Calculated properties

According to LC-ωPBE-D3(BJ)/SMD//B3LYP-D4, HF attack on a SiF3-N(CH3)2 cluster representing SiCN with Si–N bond rupture in aqueous medium (associative alternative to the lowest reaction path identified, at 1 M etchant with 3 more explicit waters) (remark: this method missed its lab check; rough, as a constrained structure stands in for a saddle; ωB97M-V's Si-N barriers are far below those from measured etch rates) has a ΔG‡(25 °C, largest rise from reactants or any earlier minimum) of 64.6 kJ/mol. According to HSE06 on r2SCAN geometries, a Zn atom (neighbours O at 1.96, 1.97, 2.04 and 2.05 Å; nearest metal In at 3.13 Å; 5.34 Å from the defect) at an O vacancy holding one H (charge 0; as H on metal; the missing O was bonded to 2 In and 1 Ga; nearest metals In at 1.7 Å, In at 2.1 Å, Ga at 2.9 Å, Zn at 3.0 Å and Ga at 3.1 Å) in low-density amorphous InGaZnO4 (5.53 g/cm³) (remark: not checked against measurements; a learned potential made the glass; it may ionize in a larger cell; the isotropic part lacks core polarization; this form is never the stable one in HSE06) has a Fermi contact term a_iso for ⁶⁷Zn of 14.8 MHz, a ⁶⁷Zn hyperfine principal value (smallest in magnitude) of 14.0 MHz, a ⁶⁷Zn hyperfine coupling A_yy (intermediate-magnitude principal value) of 14.2 MHz and a zinc-67 principal hyperfine parameter A of largest magnitude of 16.2 MHz. At the ωB97X-D3(BJ) level, gaseous Hf(NH2)3F shows an electric dipole magnitude of 2.06 D. According to r2SCAN ΔSCF, a Zn atom (with a share of the trapped electrons; neighbours O at 1.98, 1.98 and 2.28 Å; nearest metal Ga at 2.38 Å; 2.39 Å from the defect) at interstitial H (charge -1; as a hydroxyl; nearest metals Ga at 2.3 Å, Zn at 2.4 Å, Zn at 2.6 Å, Zn at 2.7 Å and Zn at 2.9 Å) in amorphous oxide of Ga and Zn in the atomic ratio 1:1 (remark: not checked against measurements; a learned potential made the glass; metals trap two of the electrons; without the cell's charged background, about 0.2 eV higher per unit of positive charge) has a XPS chemical shift ΔE_b of the Zn 2p level relative to its mean in the defect-free film of -0.12 eV. At the r2SCAN level, an O atom (bonded to 3 In and 1 Zn; 3.50 Å from the defect) at interstitial H (charge +1; as a hydroxyl; nearest metals In at 2.6 Å, In at 2.7 Å, In at 2.8 Å, In at 2.9 Å and In at 3.0 Å) in amorphous oxide of In and Zn in the atomic ratio 2:1 (remark: such values missed their lab check; a learned potential made the glass) shows a ¹⁷O NMR quadrupolar coupling parameter C_Q of 1.43 MHz and an electric field gradient asymmetry parameter of 0.86. At the TASK level, a Si vacancy near the interface of HfO2/SiO2 on Si0.75Ge0.25(001) strained to Si (7.3 Å into the Si0.75Ge0.25 from interface 4, the lower (001) face of Si0.75Ge0.25 against SiO2, at a site bonded to 1 Ge + 3 Si) (remark: one site in one model; shallow levels aren't counted; a nearby site is lower; a lower state of another sort isn't counted; includes a wider rearrangement of the stack) shows a charge state with minimum formation energy at the Si0.75Ge0.25 VBM of 0.00 e and a stable charge state for the Fermi level at the Si0.75Ge0.25 conduction band minimum of -2 e. According to r2SCAN, the point defect Ru_Cd in cadmium telluride (spin magnetic moments of 0 and 1 μB in charge states +2 and +1, respectively) (remark: such values missed their lab check) has a ΔE_rel at q = +2, initial geometry q = +1 of 0.21 eV, a Huang–Rhys factor in charge state +2, starting from the geometry of charge state +1 of 25, an effective mode energy in charge state +2, one-dimensional +2/+1 configuration coordinate of 8 meV, a ΔE_rel at q = +1, initial geometry q = +2 of 0.22 eV, a Huang–Rhys factor in charge state +1, starting from the geometry of charge state +2 of 25 and an effective mode energy in charge state +1, one-dimensional +2/+1 configuration coordinate of 8 meV. According to PBEsol + non-self-consistent spin-orbit coupling on rescaled r2SCAN geometries, a freestanding [100]-oriented nanowire, 0.94 nm in diameter, of osmium monosilicide [Pm-3m] (16 atoms per unit cell, composition Os8Si8, T = 300 K, transport along the wire axis) (remark: not checked against measurements; functionals differ widely on its moments; its moments gain little, and may vanish with more k-points) has a ballistic conductance at -0.2 eV relative to the Fermi level of 7.79 G₀, a ballistic conductance at -0.1 eV relative to the Fermi level of 7.87 G₀, a ballistic conductance at +0.1 eV relative to the Fermi level of 6.11 G₀ and a ballistic conductance at +0.2 eV relative to the Fermi level of 7.14 G₀. At the harmonic transition-state theory on rev-vdW-DF2 level, the reaction AlH2(MeCp)* → AlH(MeCp)* + H* on Al-terminated D023-ZrAl3(110) (remark: this method missed its lab check on barriers) shows a log10(k_f/s⁻¹) at 200 °C of 9.6, a log10(k_f/s⁻¹) at 300 °C of 10.4, a log10(k_f/s⁻¹) at 400 °C of 10.9, a log10 of the site-normalized backward rate constant in s⁻¹ at unit coverages, 300 °C of 11.6 and a log10 of the reactive sticking coefficient at 300 °C of 0.0. At the transition-state theory on rev-vdW-DF2//r2SCAN+rVV10 level, the etch step (*Ge)2(*GeH)Ge(SH) + H2O(g) → (*Ge)(*GeH)Ge(OH)(SH) + *GeH (H2O breaking the Ge-Ge back bond) on Ge(100)-(2×1), with one SH and one H on each dimer, and every SH on the same side of the row (at a site where one Ge atom starts bonded to S at 2.26, Ge at 2.45, Ge at 2.46, Ge at 2.50 Å, 1.28 nm² cell) (remark: r2SCAN+rVV10 missed its lab check on barriers) shows a log10 of the rate of passing over the activation barrier in s⁻¹ per available site, gas reactant at 1 Torr, 25 °C of -18.0, a log10 of the rate of passing over the activation barrier in s⁻¹ per available site, gas reactant at 1 Torr, 250 °C of -9.5, a log10 of the rate of passing over the activation barrier in s⁻¹ per available site, gas reactant at 1 Torr, 600 °C of -4.9, a common logarithm of the elementary-step rate constant in s⁻¹ at 25 °C, referenced to the adsorbed state of -13.5, a common logarithm of the elementary-step rate constant in s⁻¹ at 250 °C, referenced to the adsorbed state of -2.6 and a common logarithm of the elementary-step rate constant in s⁻¹ at 600 °C, referenced to the adsorbed state of 3.2. According to PBEsol ΔSCF on r2SCAN geometries, B on N's site next to a vacancy of N in h-BN [P63/mmc] (at the measured lattice, charge +1, atom: N with 3 B at 1.37 to 1.49 Å, 2.5 Å from the defect) (remark: such values missed their lab check) has a N 1s core-electron binding energy shift (ΔCEBE) relative to the pristine lattice of 1.56 eV. At the r2SCAN level, the Ca_Al–V_N complex in aluminum nitride (spin magnetic moments of 1 and 0 μB in charge states +1 and 0, respectively) (remark: such values missed their lab check) shows an emission bandwidth at 0 K for electron capture by a center of charge +1 of 0.51 eV.